MnNbBi2 (P-3m1) by PBE => density of states within about 0.2 eV of the Fermi energy 0.542 states/eV per atom, average band velocity magnitude at E_F 2.775 10⁵ m/s, spin polarisation near the Fermi level -13.51 %, maximum atom-resolved spin moment 3.578 Bohr magnetons
PbBiGaTe4 (I-4m2), lattice fixed to that of PbBiSbTe4 by PBEsol (remark: doubtful) => density of states within about 0.2 eV of the Fermi energy 0.424 states/eV per atom
CSi3 (P3m1) by LDA => density of states within about 0.2 eV of the Fermi energy 0.221 states/eV per atom, average band velocity magnitude at E_F 5.576 10⁵ m/s
NbSnS3Se (P3m1) by LDA => density of states within about 0.2 eV of the Fermi energy 0.531 states/eV per atom
ZrMo2HfSi4 (Pmm2), at 4 gigapascals by rev-vdW-DF2 => density of states within about 0.2 eV of the Fermi energy 0.418 states/eV per atom
WMoN2 (P-3m1), +1.5% uniaxial strain along [0001] by AM05 => density of states within about 0.2 eV of the Fermi energy 0.465 states/eV per atom, average band velocity magnitude at E_F 7.150 10⁵ m/s
MoGePt (I4mm) by PBEsol (remark: doubtful) => density of states within about 0.2 eV of the Fermi energy 0.208 states/eV per atom
ordered W0.5Mo0.5S3 (P4mm) by PBEsol (remark: doubtful: it relaxed to a cell whose proportions differ from the given one's by over 8%) => density of states within about 0.2 eV of the Fermi energy 0.260 states/eV per atom
half-Heusler MgCuSb, (001) biaxial strain, ε = -0.75% by WC => density of states within about 0.2 eV of the Fermi energy 0.139 states/eV per atom
NbWSSe3 (P3m1), -3% (0001) biaxial strain, out-of-plane dimension fixed by PBE+D3(BJ) => density of states within about 0.2 eV of the Fermi energy 0.542 states/eV per atom, strain energy 27.61 meV/atom, average in-plane stress (tensile positive) -7.658 GPa
A15 Nb3Si (Pm-3n) by LDA (remark: doubtful) => density of states within about 0.2 eV of the Fermi energy 1.303 states/eV per atom
Ag4LiF5 (R-3m) by PBEsol (remark: doubtful) => density of states within about 0.2 eV of the Fermi energy 0.066 states/eV per atom
ordered NbAs0.25P0.75 (C2), (010) biaxial strain, ε = +1% by PBEsol (remark: doubtful) => density of states within about 0.2 eV of the Fermi energy 0.115 states/eV per atom
BaIrAgIn2 (I4mm), +0.5% uniaxial strain parallel to [110] by r²SCAN => density of states within about 0.2 eV of the Fermi energy 0.573 states/eV per atom, strain energy 0.030 meV/atom, σ (uniaxial, tension positive) 0.198 GPa
Nb5S8, 2D slab by WC (remark: doubtful) => density of states within about 0.2 eV of the Fermi energy 0.359 states/eV per atom
ZrAlB4 (Pmmm) by PBEsol => density of states within about 0.2 eV of the Fermi energy 0.155 states/eV per atom
In2PSb (P3m1) by PBE+SOC => density of states within about 0.2 eV of the Fermi energy 0.046 states/eV per atom
PdNiGeSi (Pmn21), (100) biaxial strain, ε = -1% by revPBE => density of states within about 0.2 eV of the Fermi energy 0.333 states/eV per atom, strain energy 0.956 meV/atom, average in-plane stress (tensile positive) -0.838 GPa
PdNi3SiGe3 (Pm) by LDA => density of states within about 0.2 eV of the Fermi energy 0.308 states/eV per atom
RuPd2Co3Si3 (Amm2) by revTPSS => density of states within about 0.2 eV of the Fermi energy 0.644 states/eV per atom, spin polarisation near the Fermi level -30.54 %, maximum atom-resolved spin moment 1.107 Bohr magnetons
TiS (P63/mmc), +2.25% biaxial strain in the (0001) plane, other dimensions held by PBE => density of states within about 0.2 eV of the Fermi energy 0.738 states/eV per atom, average band velocity magnitude at E_F 2.583 10⁵ m/s, strain energy 13.24 meV/atom, average in-plane stress (tensile positive) 5.819 GPa
TaNb3VN5 (R3m), at 6 gigapascals by PBEsol => density of states within about 0.2 eV of the Fermi energy 0.514 states/eV per atom
GaSe (F-43m) by r2SCAN+D3(BJ) => density of states within about 0.2 eV of the Fermi energy 0.745 states/eV per atom, average band velocity magnitude at E_F 4.224 10⁵ m/s, energy relative to the P-6m2 phase 490.9 meV/atom
HfSe2 (Fm-3m) by LAK => density of states within about 0.2 eV of the Fermi energy 0.210 states/eV per atom, average band velocity magnitude at E_F 4.301 10⁵ m/s
TiTa2NbN4 (P2/m), at 3 GPa by r²SCAN => density of states within about 0.2 eV of the Fermi energy 0.421 states/eV per atom
CoCu2Sn (Pmmn) by LDA => density of states within about 0.2 eV of the Fermi energy 0.615 states/eV per atom
VS2, 2D slab, lattice fixed to that of TaS2 by PBEsol => density of states within about 0.2 eV of the Fermi energy 0.500 states/eV per atom, spin polarisation near the Fermi level 20.48 %, maximum atom-resolved spin moment 0.869 Bohr magnetons
YS (Fm-3m), lattice fixed to that of ScS by LDA => density of states within about 0.2 eV of the Fermi energy 0.356 states/eV per atom, average band velocity magnitude at E_F 10.70 10⁵ m/s
WMo (Cmmm), +4.5% shear strain between [100] and [001] by rev-vdW-DF2 => density of states within about 0.2 eV of the Fermi energy 0.544 states/eV per atom, strain energy 12.47 meV/atom, shear stress 5.675 GPa
SnBi2P2I2 (R3m), at 3 GPa by LDA => density of states within about 0.2 eV of the Fermi energy 0.506 states/eV per atom
AuCu4In3 (P-6m2) by optB88-vdW => density of states within about 0.2 eV of the Fermi energy 0.320 states/eV per atom
BiP6 (C2/m) by LDA => density of states within about 0.2 eV of the Fermi energy 0.402 states/eV per atom